* gaseous SiF(OMe), name: fluoro(methoxo)silicon: ωB97M-V without VV10//ωB97X-D3(BJ) net dipole moment 1.34 D
* CH3C(CH2)N adsorbed on Co/Si-terminated CoSi(100): rev-vdW-DF2 (remark: this method missed its lab check) formation energy referenced to gas-phase CH4, NH3 and H2 2.55 eV
* loss of one H atom from adsorbed CH3CNHCH2 to the Ir(111) surface, leaving CH3CNHCH* and H*: rev-vdW-DF2 (remark: not checked against measurements) ΔrE for separately adsorbed species -0.22 eV
* ZnInGaO4 in R3m, Fe on Zn's site, ordered model, charge +1, 5 unpaired electrons, no free-carrier scattering, averaged over directions: PBEsol (partly with r2SCAN force constants) + T-matrix and Boltzmann transport (remark: the same calculation in r2SCAN missed its lab check on dopants that give free carriers; the defect's scattering is probably a little low; leaves out scattering by the defect's spin or reorientation; the real, disordered material conducts heat much less well) κL at 300 K with 1 × 10¹⁷ defects/cm³ 23.2 W/mK, phonon thermal conductivity at 300 K and a defect density of 1 × 10¹⁸ cm⁻³ 23.2 W/mK, lattice thermal conductivity κl (300 K, 1e19 defects/cm³) 23.1 W/mK, phonon thermal conductivity at 300 K and a defect density of 1 × 10²⁰ cm⁻³ 22.3 W/mK, κph (T = 300 K, n_def = 1 × 10²¹ cm⁻³) 18.1 W/mK
* CH3-functionalized a-SiO2 with 4.1 Si-CH3 sites per nm², F atom (bonded to Si of the surface) of reacted F2 (split into F (on Si) and CH3F (with CH3 from the slab, with no bond to the surface)), coverage 0.69 per nm²: r2SCAN ΔSCF on r2SCAN+rVV10 geometries (remark: not checked against measurements; one small patch, and a learned potential made the glass; other products may be lower) F 1s XPS chemical shift referenced to the F-bonded F atom of gas-phase F2 -5.09 eV, ΔBE_initial(F 1s) vs F bonded to F in gas-phase F2 -3.41 eV, core-hole screening component of the F 1s XPS shift relative to F-bonded F in gaseous F2 -1.68 eV
* product complex (PC) for the ligand exchange TaBr5(g) + Zn(C2H5)2(g) → Ta(C2H5)Br4(g) + Zn(C2H5)Br(g), singlet: r2SCAN-D4//ωB97X-D3(BJ) (remark: not checked against measurements) 298 K enthalpy referenced to the isolated reactants -104.8 kJ mol⁻¹
* the gas-phase ion-pair formation e⁻ + GeH3(SMe) → GeH2(SMe)⁺ + H⁻ + e⁻: r2SCAN-D4//ωB97X-D3(BJ) (remark: not checked against measurements) thermochemical threshold at 0 K 9.70 eV
* gaseous RuMeCl, name: chloro(methyl)ruthenium: B2GP-PLYP-D3(BJ)//ωB97X-D3(BJ) (remark: not checked against measurements; a ground state's spin is unsure; spin-contaminated) ionization energy without geometry relaxation 9.25 eV
* AlRu in Pm-3m, Mn_Al defect: optB86b-vdW on r2SCAN geometries (remark: not checked against measurements) solution energy of Mn relative to bulk Mn and bulk Al 1.03 eV
* rutile GeO2 in P4_2/mnm, Mo_Ge defect, charge +2, atom: O with 1 Mo at 1.85 Å and 2 Ge at 1.94 to 2.04 Å, 1.8 Å from the defect: r2SCAN ΔSCF (remark: such values missed their lab check; less sure, as charge may have moved towards the hole) change in oxygen 1s binding energy from its perfect-crystal value 1.07 eV, ΔEB(O 1s) due to final-state effects (vs. the pristine host) -0.72 eV
* an isolated pair of neutral In and Tl atoms, lowest electronic state found, relative to the separate atoms: scalar-relativistic Hartree-Fock (remark: not checked against measurements; lacks spin-orbit coupling, which matters here) pair potential V(r) at r = 1.2 Å 148.9 eV, pair potential V(r) at r = 1.3 Å 97.19 eV, pair potential V(r) at r = 1.4 Å 63.56 eV, pair potential V(r) at r = 1.5 Å 41.84 eV, pair potential V(r) at r = 1.6 Å 27.70 eV, pair potential V(r) at r = 1.8 Å 12.22 eV
* gaseous BH(OH2), name: aquahydridoboron: ωB97M-V without VV10//ωB97X-D3(BJ) (remark: a structure keeps a stray imaginary mode) net dipole moment 5.72 D